Calculated properties

Si-terminated TaSi2(10-12) with one Ta atom 1.2 Å below the surface replaced by C, relaxed C position: off-site
functional: RPBE on rescaled rev-vdW-DF2 geometries
remark: the same calculation in rev-vdW-DF2 missed its lab check on pure metals; metastable, as the impurity lies lower away from the site; reference state: a host atom moved far off its site; reference state: metastable, as the impurity lies lower away from the site
solute segregation energy (zero at the corresponding site 4.2 Å deep, negative where this site is more stable): -1.80 eV

dissociation of adsorbed CH3O into adsorbed CH3 and O on Pt(111)
functional: r²SCAN+rVV10//rev-vdW-DF2
remark: not checked against measurements
reaction energy with each species adsorbed separately: -0.35 eV

hydroxyl-terminated α-Al2O3(0001), 15.3 bridging OH per nm², reaction O-H* + Ru(EtCp)(dmpd) → O-Ru(EtCp)* + Hdmpd (first ligand exchange; dmpd = 2,4-dimethylpentadienyl), A = 1.37 nm² per surface cell
functional: HSE06-D3(BJ)//r²SCAN+rVV10
remark: r2SCAN+rVV10 missed its lab check on barriers; a higher saddle may lie on the way; a lower path may exist; includes a rearrangement after desorption; the saddle covers only part of the step
energetic span δE, max(Ej − Ei) with state j after state i, desorption included: 3.14 eV

copper (Fm-3m), decohesion at a (111) layer of selenium atoms substituting for copper, 1 Se per 4 primitive in-plane unit cells (planar density 4.52 × 10¹⁴ cm⁻²), electrically neutral cell, fracture plane between layers initially 2.06 Å apart
functional: PBEsol on rescaled r²SCAN geometries
remark: the same calculation in r2SCAN missed its lab check
change in relaxed work of separation per Se atom (bulk-to-surface segregation energy, negative if embrittling): -1.68 eV
relative change in relaxed W_sep vs. the pure crystal: -37.1 %

gaseous SH(NEt2), name: (diethylamido)hydridosulfur
functional: ωB97X-D3(BJ)
distance from central S to ligand H: 1.360 Å
d(S–N): 1.689 Å
H–S–N valence angle: 100 degrees

gas-phase dissociative electron attachment e⁻ + 4-MeOC6H4NH2 → C7H7O⁻ (SMILES COc1cc[c]cc1) + NH2, parent molecule: 4-methoxyaniline
functional: B2GP-PLYP-D3(BJ)//ωB97X-D3(BJ)
remark: not checked against measurements
thermochemical threshold Eth(0 K): 3.34 eV

the aqueous conversion of [Co(C3H4N2)(OH)(H2O)4]⁺ (octahedral, quartet, ligand bound by 1 ring N, protonated at ring N) to [Co(C3H4N2)(OH)(H2O)3]⁺ (trigonal bipyramidal, quartet, ligand bound by 1 ring N, protonated at ring N), balanced by liquid water; ligand, in any protonation state: pyrazole
functional: LC-ωPBE-D3(BJ)/SMD//B3LYP-D4 with no outer waters
remark: not checked against measurements
Gibbs energy change under standard-state conditions at 25 °C: -2.4 kJ/mol

a single Mo adatom on bare monoclinic HfO2(-111), unreacted with the surface
functional: HSE06+D3(BJ)//r²SCAN+rVV10
remark: the same calculation in r2SCAN+rVV10 missed its lab check; rests on an intact structure that is metastable against reacting with the surface
adatom binding energy Eb, free-atom reference (positive = bound): 1.30 eV

gas-phase dissociative ionization e⁻ + SiF3(NHMe) → SiF2(NHMe)⁺ + F + 2 e⁻
functional: CCSD(T)//ωB97X-D3(BJ)
remark: not checked against measurements
thermochemical threshold Eth(0 K): 14.32 eV

bilayer of α-In2Se3-type Ga2S3 (fourfold side down) in AbBcA BaAcB stacking, stacking written from the bottom layer up, anion sites capitalized
functional: r²SCAN+rVV10
interlayer spacing d (between the facing atomic planes): 3.171 Å
ω_shear (rigid layers): 15.7 cm⁻¹
LB mode frequency (rigid-layer approximation): 28.6 cm⁻¹

CCC on the Al/Co-terminated (110) surface of CoAl
functional: rev-vdW-DF2
remark: this method missed its lab check; the program warned about an electronic state
ΔEf [CH4(g)/H2(g) reference]: 4.99 eV

Si0.5Ge0.5(100) surface with OH on the Si atom and H on the Ge atom of every dimer, on alternating sides of the dimer row, etch step (*Ge)(*GeH)(*Si)Si(OH) + H2O(g) + H2O(g) → (*Ge)(*Si)Si(OH)2 + *GeH2 + H2O(g) (H2O breaking the Si-Ge dimer bond, with a second H2O as the proton's relay), central Si, starting bonds to O/Si/Ge/Ge = 1.66/2.36/2.40/2.46 Å, dissociation of the 2.46 Å bond, 1.22 nm² per cell
functional: transition-state theory on r²SCAN+rVV10
remark: this method missed its lab check on barriers; a higher saddle may lie on the way; one random arrangement of the alloy
log10 of the rate constant in s⁻¹ for reaction from the adsorbed state at 25 °C: -5.3
log10 of the rate constant in s⁻¹ for reaction from the adsorbed state at 250 °C: 1.5
log10 of the rate constant in s⁻¹ for reaction from the adsorbed state at 600 °C: 5.0

OH-covered Cu2O(100) (5.6 bridging OH per nm²), a model for native Cu oxide, reaction [C5H7O2]* + Ru(tmm)(CO)3 → [C5H7O2]Ru(tmm)(CO)2* + CO (Ru(tmm)(CO)3 = tricarbonyl(trimethylenemethane)ruthenium) at a full inhibitor layer of acetylacetone (enol) (bound by Hacac + OH* → C5H7O2* + H2O; 2.8 per nm²), A = 1.43 nm² per cell
functional: rev-vdW-DF2//r²SCAN+rVV10
remark: not checked against measurements
reaction energy from the separated reactants to the adsorbed products: 1.07 eV

amorphous indium gallium zinc oxide with an atomic ratio of In:Ga:Zn = 4:1:1, O atom (bonded to 3 In; 2.99 Å from the defect) at an O vacancy holding one H (charge -1; as H on metal; the missing O was bonded to 2 In and 1 Ga; nearest metals In at 1.7 Å, In at 1.8 Å, In at 2.1 Å, In at 3.0 Å and In at 3.6 Å)
functional: r2SCAN meta-GGA
remark: such values missed their lab check; a learned potential made the glass; it may ionize in a larger cell; metals trap two of the electrons, and in HSE06 such forms are almost never as stable as charge +1
electric quadrupole coupling constant C_Q of the O-17 nucleus: 5.58 MHz
ηQ: 0.50

pristine RuAl (110) facet, surface Ru atom (bonded to 6 Al and 4 Ru, and to Si and Cl of the adsorbate; 0.2 Å above the adsorbate-free surface's top heavy atom) beside reacted SiHCl3 (split into Cl2Si (on Ru), H (on Ru) and Cl (on Al and Ru)), areal coverage of 1.00 per square nanometer
functional: r²SCAN on r²SCAN+rVV10 geometries
remark: other products may be lower
ground-state QTAIM charge of Ru: -1.53 e
QTAIM charge of Ru in the presence of the core hole, including the hole's charge: -1.41 e

a-InGaZnO4 obtained at a quenching rate of 3 K ps⁻¹, O atom (bonded to 1 In, 1 Ga and 1 Zn; 3.51 Å from the defect) at interstitial H (charge -1; as H on metal; nearest metals Zn at 1.6 Å, Zn at 1.8 Å, Ga at 3.0 Å, Zn at 3.4 Å and Zn at 3.4 Å)
functional: r2SCAN meta-GGA
remark: not checked against measurements; a learned potential made the glass; usually not the lowest form at this charge; includes a lasting rearrangement of the glass; without the cell's charged background, about 0.2 eV higher per unit of positive charge; with the core hole its sign may differ
initial-state O 1s core-level shift (CLS) from the mean O binding energy in the defect-free film: 0.10 eV
initial-state O 1s core-level shift (CLS) from the same atom's binding energy in the pristine structure: 0.10 eV

aqueous cleavage of the Si-Cl bond of Si(OSiH3)3-Cl (a cluster model of SiO2 with leftover Cl) by water (helped by HF), 3 additional explicit water molecules, 1 M etchant, associative mechanism
functional: ωB97M-V/SMD//B3LYP-D4
remark: this method missed its lab check; the change with temperature is unreliable
Gibbs free energy barrier at 80 °C (largest rise from the reactants or any preceding minimum): 65.6 kJ/mol
log₁₀(k_TST/s⁻¹) per bond (80 °C, [etchant] = 1 M): 3.2

Q³ α-cristobalite SiO2(101) surface (4.9 SiOH nm⁻²), band of the Si-O stretch of O bonded to two Si (mixed with the O-Si stretch of SiH3 bonded to O; one mode per cell) at the reacting site before the step O-SiH3* + H2O → O-SiH2(OH)* + H2 (earlier: SiH3(NiPr2) binds at O-H and loses NiPr2 as HNiPr2), in-plane cell area of 1.6 nm²
functional: r²SCAN+rVV10
remark: such values missed their lab check in r2SCAN+rVV10
ω_harm: 1162 cm⁻¹
harmonic freq. (deuterated, H → D): 1154 cm⁻¹

Si(100)-2×1 surface with one OH and one H per dimer and all OH groups aligned on one side of the row, reaction O-H* + BCl3 → O-BCl2* + HCl (first ligand exchange), in-plane supercell area of 1.18 nm²
functional: HSE06-D3(BJ)//r²SCAN+rVV10 with a CCSD(T) cluster correction
remark: not checked against measurements
ΔE_ads of the pre-reaction complex (negative when bound): -1.10 eV
reaction energy after byproduct desorption, relative to the separated reactants: -0.79 eV
ΔE (separated reactants → adsorbed products, before desorption): -1.01 eV
desorption energy of the gas-phase product: 0.22 eV

amorphous Ga-Zn oxide (Ga:Zn = 5:1), Zn atom (bonded to 4 O; 2.90 Å from the defect) at interstitial H (charge -1; as a hydroxyl; nearest metals Ga at 2.4 Å, Ga at 2.4 Å, Zn at 2.9 Å, Ga at 2.9 Å and Ga at 3.3 Å)
functional: HSE06 on r²SCAN geometries
remark: such values missed their lab check; a learned potential made the glass; metals trap two of the electrons, and in HSE06 such forms are almost never as stable as charge +1; the sign means little, as η is near 1
QCC C_Q for Zn-67: 8.1 MHz

gas-phase addition reaction of WOF4 with CH3OH giving W(CH3O)(OH)F4
functional: transition-state theory with Eckart tunneling on PW6B95-D3(BJ)//ωB97X-D3(BJ) (ωB97X-V for some structures)
remark: not checked against measurements; may be far slower at low pressure
log10 of the high-pressure-limit rate constant (cm³ molecule⁻¹ s⁻¹) at 100 °C: -20.3
log10 of the high-pressure-limit rate constant (cm³ molecule⁻¹ s⁻¹) at 200 °C: -19.1
log10 of the high-pressure-limit rate constant (cm³ molecule⁻¹ s⁻¹) at 300 °C: -18.3
log10 of the high-pressure-limit rate constant (cm³ molecule⁻¹ s⁻¹) at 400 °C: -17.6

M-phase (P21/c) HfO2 (-111) film with 6 layers of metal ions and vacuum on both sides, bare, defects per 44 Å²: 2 In on Hf and 1 V_O, dopant position: cation layer 1 (surface)
functional: r²SCAN+rVV10
remark: not checked against measurements; the k-mesh can miss a band edge
ionization energy (IE) on the side nearer the dopant atoms: 6.22 eV
ionization energy at the surface far from the dopants: 6.84 eV
electron affinity of the surface near the dopants: 3.33 eV
electron affinity of the far surface: 3.95 eV
calculated VBM–CBM gap (counting any surface states): 2.89 eV

tetragonal rutile stannic oxide, V_O, defect charge of +2
functional: r2SCAN meta-GGA
remark: such values missed their lab check
initial-state O 1s core-level shift (CLS, binding-energy scale) from pristine bulk for one atom in the shell 3.5 Å from the defect center, higher in value of the shell's 2 site classes: 0.58 eV

B2Ir3La (P6/mmm), r²SCAN geometry
functional: HSE06 + Boltzmann transport with a constant mean free path
remark: the same calculation in r2SCAN missed its lab check; so anisotropic that a polycrystal's value can lie far from the mean
1/(e·abs(mean RH)) at 295 K: 2.80 ×10²² cm⁻³
carrier Hall mobility normalised to a mean free path of 1 nm at 295 K: 0.998 cm²/Vs

reaction S2F10(g) → 2 SF5(g), parent molecule: disulfur decafluoride
functional: ωB97M-V//ωB97X-D3(BJ)
remark: not checked against measurements
0 K bond dissociation energy: 1.63 eV

amorphous Si3N4 with 4.3 NH2 and 4.3 NH per nm², carrying the product of Ru(tmm)(CO)3 → Ru(tmm)(CO)2* + CO, reaction Ru(tmm)(CO)2* + H2 → RuH(CO)2(tmm·H)* (and then RuC6H8O2 leaves to the gas), A = 1.16 nm² per cell
functional: HSE06-D3(BJ)//r²SCAN+rVV10
remark: not checked against measurements; its edge-sharing tetrahedra may be unusually reactive; one patch of a glass that a learned potential made; the slab has a lower form
activation barrier from the adsorbed state: 1.06 eV
ΔE‡ relative to the separated reactants: 0.95 eV
ΔEr for forming the adsorbed products from the non-interacting reactants, with the surface annealed: -0.28 eV
overall reaction energy, separated reactants to separated products (annealed surface): 0.43 eV
desorption energy of the gaseous by-product: 0.71 eV

β-gallia, V_Ga, charge +1, spin 1, on the Ga site with 4 O at a mean 1.84 Å, about C1 symmetry, nucleus: Ga with 4 O at 1.80 to 1.99 Å, 6.39 Å from the atom with the most spin
functional: r²SCAN on HSE06 geometries
remark: a lower, rearranged state exists; the state is in doubt
e²qQ/h for ⁶⁹Ga: 50.4 MHz
integrated spin magnetization in the atom's Voronoi volume: -0.002 electrons

wz-Ga0.75Sc0.25N with a cation-site Al concentration of 16.7%, σ = 0, single SQS configuration, Ga28Sc12Al8N48
functional: DFT-LDA
remark: not checked against measurements
thickness-extensional coupling factor squared, k_t²: 9.5 %

the gas-phase dissociation PdOCl → PdCl + O
functional: PBE0-D3(BJ)//ωB97X-D3(BJ)
remark: not checked against measurements
0 K bond dissociation energy: 2.54 eV

Hf0.5Zr0.5O2 with the monoclinic P21/c structure and 9.38% cationic substitution by Ge, σ = 0, single SQS configuration, Zr15Hf14Ge3O64
functional: r2SCAN meta-GGA
remark: not checked against measurements
energy relative to the polar o-phase (Pca2_1): -42.8 meV per formula unit

CHCCHCCHCHO* + O* → CHCCHCCHCO* + OH* on Ru(0001)
functional: harmonic transition-state theory on rev-vdW-DF2
remark: this method missed its lab check on barriers
log10 of the forward rate constant in site⁻¹ s⁻¹ at 200 °C and unit coverages: -2.0
log10 of the forward rate constant in site⁻¹ s⁻¹ at 300 °C and unit coverages: 0.7
log10 of the forward rate constant in site⁻¹ s⁻¹ at 400 °C and unit coverages: 2.7
log10 of the reverse rate constant in s⁻¹ at 300 °C, per site at unit coverages: 2.8

CH3CH2CH2CH3 adsorbate on Mo(110)
functional: rev-vdW-DF2
ΔZPVE on adsorption: -0.05 eV
sum of net atomic Bader charges over the adsorbate: -0.09 e
Δφ on adsorption at 1.12 nm² per adsorbate: -0.59 eV
highest harmonic vibrational frequency of the adsorbate: 3007 cm⁻¹